{"formula": "bismuth disulfide", "sg": "Cmc2₁", "xc": "r2SCAN+rVV10", "E_form [eV per atom]": -0.36}
{"formula": "MgAgBi", "sg": "Pnma", "xc": "r2SCAN+rVV10", "E_form [eV per atom]": -0.10}
{"formula": "BaCo₂SnN₂", "sg": "P1", "xc": "r2SCAN", "E_form [eV per atom]": -0.14}
{"formula": "V₆NiSn", "sg": "Pm3̄", "xc": "r2SCAN", "E_form [eV per atom]": -0.06}
{"formula": "Cu4Si3", "sg": "R-3m", "xc": "r2SCAN", "E_form [eV per atom]": 0.09}
{"formula": "V3Ge2", "sg": "P4/mbm", "case": "no spin", "xc": "r2SCAN", "E_form [eV per atom]": -0.27}
{"formula": "Ti₃C", "sg": "P6₃/mcm", "xc": "r2SCAN", "E_form [eV per atom]": -0.40}
{"formula": "W₂FeAl₂Si₄", "sg": "I4/mmm", "xc": "r2SCAN", "E_form [eV per atom]": -0.26}